DFT results

| crystal | symmetry | method | result |
|---|---|---|---|
| tetragonal HfCoIn₅ intermetallic | P4/mmm | r²SCAN | ρλ figure of merit along the worst transport axis 31.6 ×10⁻¹⁶ Ω m² |
| orthorhombic lead protactinium oxide Pb₂Pa₂O₇ | Cmmm | r²SCAN | average Bader volume of Pb 21.7 Å3; average Bader volume of Pa 15.8 Å3; average Bader volume of O 13.6 Å3 |